Q: What does ωB97M-V//ωB97X-D3(BJ) give for gaseous MgCpH (name: (cyclopentadienyl)hydridomagnesium)?
A: The C 2p component of the MO emptied upon vertical ionization is 98 % and the √⟨r²⟩ of the orbital emptied upon vertical ionization is 1.7 Å.

Task: estimate the ωB97M-V//ωB97X-D3(BJ) result for gaseous InMe2Et (name: ethyldimethylindium).
Answer: C 2p component of the MO emptied upon vertical ionization 72 %, H 1s component of the MO emptied upon vertical ionization 11 %, In 5p component of the MO emptied upon vertical ionization 10 % and √⟨r²⟩ of the orbital emptied upon vertical ionization 2.1 Å